Simulation summary

compound, symmetry, theory, result
Fm-3m NaCl(100) on P43212 ZnP2(001), -, r2SCAN+rVV10 with HSE06 band edges, valence band discontinuity ΔEv (positive if higher in the film) -3.10 eV; conduction band discontinuity ΔEc (positive if higher in the film) 1.46 eV
SnZr4In3Te4, P-42m, r²SCAN, compression modulus 87 GPa